DFT results

## CuAu-I Al<sub>0.5</sub>Ga<sub>0.5</sub>As
r²SCAN+D3(BJ) results
volume: 22.6 Å³ per atom

## PtPd3Ge2Si2 [Pm]
LDA results
lattice constant a: 5.586 Å
lattice constant b: 3.554 Å
lattice constant c: 6.060 Å
β of the conventional cell: 90.21 °

## rhombohedral ordered LiCl<sub>0.75</sub>Br<sub>0.25</sub> [R-3m], neutral Cl-on-Br antisite, 32-atom supercell
r²SCAN0 results
calculated widest gap near the Fermi level: 7.728 eV
calculated gap between filled and empty levels: 7.728 eV

## trigonal ordered HfTe<sub>0.5</sub>Se<sub>1.5</sub> [P-3m1]
PBE+D3(BJ) results
density: 7.824 g/cm³
mean distance to the nearest neighbour: 2.702 Å
lattice constant a: 7.501 Å
lattice constant c: 6.285 Å
mean distance from Te to its 3 nearest neighbours: 2.859 Å